Computed values

Crystal & System & Theory & Remark & ¹⁷O quadrupole coupling C_Q (eQV_zz/h) [MHz] \\
\hline
amorphous InGaZnO4 & O atom (bonded to 1 In and 2 Ga at 1.85 to 2.20 Å), defect-free, quenched sample 1 & HSE06 on r²SCAN geometries & such values missed their lab check; a learned potential made the glass & 4.69 \\